Calculated properties

monoclinic KC₂N₂Br (C2/m, no. 12) was studied in DSH, where its calculated band gap equals 9.2 eV.
a tetragonal Y₂VAsO₈(100) slab (I-4m2, no. 119) (10.6 Å slab) was studied in r2SCAN, where its calculated band gap equals 3.5 eV.
tetragonal MoIr₆Ga (P4/mmm, no. 123) was studied in HSE06, where its calculated band gap equals 0.0 eV.
Within HISS, Ti3SiC (Pnma) is found to have a calculated band gap of 0.0 eV.
a tetragonal RbLiSe(100) slab (P4/nmm, no. 129) (6.8 Å slab) was studied in HSE06, where its calculated band gap equals 2.7 eV.
The (10-10) surface of Mg3La3Pt2Pd (P-62m) (13.2 Å film) was studied in r2SCAN, where its calculated band gap equals 0.0 eV.
rhombohedral BaTl₂O₂ (R-3m, no. 166) was studied in r²SCAN+D4, where its calculated band gap equals 2.0 eV.
ZrFePd4 (F-43m) was studied in r²SCAN-L, where its calculated band gap equals 0.0 eV.
Within HSE06, an orthorhombic LaZn₄(100) slab (Cmcm, no. 63) (6.2 Å slab) is found to have a calculated band gap of 0.0 eV.
Within r2SCAN, a monoclinic Y₂Cr₂CSi₂(100) slab (C2/m, no. 12) (8.5 Å slab) is found to have a calculated band gap of 0.0 eV.
Within HSE06, the (100) surface of Au4Cu3 (I4/mmm) (7.3 Å film) is found to have a calculated band gap of 0.0 eV.
Within vdW-DF3-opt1, SrCo2N2 (I4/mcm) is found to have a calculated band gap of 0.0 eV.
monoclinic Tl₂Pb₂Se₃ (C2/m, no. 12) was studied in HSE06, where its calculated band gap equals 0.8 eV.
The (010) surface of TiTaMo3 (Fmm2) (6.8 Å film) was studied in HSE06, where its calculated band gap equals 0.0 eV.
a trigonal K₂PdNiH₆(11-20) slab (P-3m1, no. 164) (5.6 Å slab) was studied in HSE06, where its calculated band gap equals 0.8 eV.
The (110) surface of CuBi3O6 (P2/m) (12.6 Å film) was studied in HSEsol, where its calculated band gap equals 1.4 eV.
triclinic Al₃Ga₃P₅As (P1, no. 1) was studied in GW (G₀W₀@r²SCAN), where its calculated band gap equals 2.4 eV.
Within vdW-DF3-opt1, V3AsN (Cmcm) is found to have a calculated band gap of 0.0 eV. When it is measured, the band gap is 0 eV (filled Re3B type, a metal, no gap).
Within HSE06, PdTl2F6 (P-3m1) is found to have a calculated band gap of 3.7 eV.
a monoclinic RbAuSeS₂(001) slab (C2/c, no. 15) (13.7 Å slab) was studied in sX-LDA, where its calculated band gap equals 2.2 eV.
Within mTASK, a sheet of In2S3 (Pbam) (1 layer) is found to have a calculated band gap of 3.2 eV. In experiments on bulk In2S3 (I41/amd), the band gap is 1.96 eV.
orthorhombic yttrium orthoferrite (Pnma, no. 62) was studied in HSE06 (remark: doubtful: the run may have ended in a false, metastable or unconverged electronic or spin state), where its calculated band gap equals 0.7 eV. In the lab, it shows a band gap of 2.58 eV.
Within PBEsol, a (10-10)-oriented film of La₃Bi₂Se (around 12 Å in thickness, indices relative to the ordered structure's axes) is found to have a calculated band gap of 0.0 eV.
monoclinic ordered K₀.₅Na₀.₅Li₂AgI₄ (Cm, no. 8) was studied in HISS, where its calculated band gap equals 4.4 eV.
Within HSE06, rhombohedral LuWN₃ (R3c, no. 161) is found to have a calculated band gap of 2.6 eV.
triclinic Cs₂Rb₂K₄Pd₃PtTe₈ (P1, no. 1) was studied in SCAN+rVV10, where its calculated band gap equals 0.9 eV.
Within HSE12s, a 2D sheet of monoclinic Bi₂In₂Sb₂Te₉ (C2/m, no. 12) (2-layer) is found to have a calculated band gap of 0.5 eV.
a cubic BaPtGa(001) slab (P2₁3, no. 198) (10.2 Å slab) was studied in HSE06, where its calculated band gap equals 0.0 eV.
Within HSE12s, the (11-20) surface of CdGaSbTe (R3m) (4.4 Å film) is found to have a calculated band gap of 2.2 eV.
Al2BP2As (P3m1) was studied in r2SCAN, where its calculated band gap equals 1.4 eV.
Within HSE06, orthorhombic Sn₃CdTe₄ (Cmmm, no. 65) is found to have a calculated band gap of 0.0 eV. In experiments on Sn3CdTe4 (rock salt, Fm-3m), the optical gap is 0.8 eV (film, direct, optical transmittance).
a cubic TiCoNiZn(110) slab (F-43m, no. 216) (10.2 Å slab) was studied in HSE06, where its calculated band gap equals 0.0 eV.